DFT results

[B2GP-PLYP-D3(BJ)//ωB97X-D3(BJ)] gas-phase dissociative ionization e⁻ + AsH2(iPr) → AsH(iPr)⁺ (rearranged) + H + 2 e⁻ (remark: not checked against measurements): minimum energy thermochemically required for the reaction at 0 K = 10.79 eV